Crystal & Space group & Case & Theory & Result \\
\hline
Cs$_2$Mg$_2$Br$_3$I$_3$ & P$\bar{6}$m2, no. 187 & - & HSE06 & theoretical largest gap near E$_{F}$ 4.667 eV; theoretical occupied-unoccupied gap 4.667 eV \\
monoclinic ordered In$_{0.75}$Al$_{0.25}$P (010) surface & No. 8 & 8.3 Å thick layer & HSE06@PBE & conduction band minimum below the vacuum level 3.7 eV \\
monoclinic Al$_{2}$In$_{2}$N$_{3}$As (010) surface & No. 8 & 3.5 Å thick layer & PBEsol & theoretical bandgap 1.9 eV \\
cubic GaMo$_{4}$S$_{8}$ (001) surface & - & 4.9 Å thick layer & PBE & largest local spin magnetic moment μ$_{spin}$ 0.145 Bohr magnetons \\